First-principles data

| crystal | space group | system | method | remark | mean separation of the defect's carbon atom from 2 neighbouring oxygen atoms [Å] |
|---|---|---|---|---|---|
| α-quartz SiO2 | P3221 | carbon–vacancy defect pair (C_Si–V_O), charge -2, C1 symmetry | RPBE at r²SCAN's lattice | the structure may be metastable in r2SCAN | 1.449 |
| baddeleyite-type HfO2 | - | carbon–magnesium defect pair (C_O–Mg_Hf), charge +2, at a 3-fold site of O, C1 symmetry | HSE06 at r²SCAN's lattice | - | 1.308 |